α-cristobalite SiO2(101) with 4.9 single silanols per nm², reaction O-Zr(NEtMe)3* → O-ZrH(NEtMe)2* + MeN=CHMe (β-hydride elimination; following O-H* + Zr(NEtMe)4 → O-Zr(NEtMe)3* + HNEtMe; the grafted Zr is bonded to one O and one OH of the surface), 1.63 nm² cell by HSE06-D3(BJ)//r2SCAN+rVV10 => theoretical thin-slab band gap including surface states before the reaction 4.35 eV, highest occupied orbital energy E_HOMO of the unreacted slab (vacuum level at zero) -5.37 eV, E_LUMO of the slab vs. vacuum (before the step) -1.02 eV, theoretical HOMO–LUMO gap of the thin slab at the TS (including surface states) 4.33 eV, theoretical energy gap of the reacted thin slab including surface states once any gaseous product has left 4.59 eV, vacuum-referenced highest occupied level of the reacted slab once any volatile product has desorbed -6.03 eV